Calculated properties

1. orthorhombic Zn2Ca3Ge3 [Cmcm, #63], (010)-oriented surface: r2SCAN (remark: on (010), N next to Ca, H to Ca and Ge) DFT-r2SCAN reaction barrier for NH3 dissociation starting from the free molecule and clean surface 0.09 eV, kinetic barrier to dissociation of surface-bound NH3 with the r2SCAN meta-GGA 0.93 eV, NH3 dissociation TS energy (r2SCAN) 0.09 eV, final-state energy for NH3 dissociation onto adjacent sites (r2SCAN) -0.70 eV
2. monoclinic Ga3Y14NaS12 [Cm, #8], (301)-oriented surface: r2SCAN (remark: on the second side of (301), with the saddle 0.08 eV below the gas) DFT-r2SCAN reaction barrier for NH3 dissociation starting from the free molecule and clean surface 0.00 eV
3. monoclinic W3TaB4 [Pm, #6], (210)-oriented surface: r2SCAN (remark: on the TaWB2 side of (210), with the saddle 0.19 eV below the gas) DFT-r2SCAN reaction barrier for NH3 dissociation starting from the free molecule and clean surface 0.00 eV
4. La18OTe35 [Pm], (001) surface: r2SCAN (remark: on the OTe8 side of (001), with the saddle 0.56 eV below the gas) DFT-r2SCAN reaction barrier for NH3 dissociation starting from the free molecule and clean surface 0.00 eV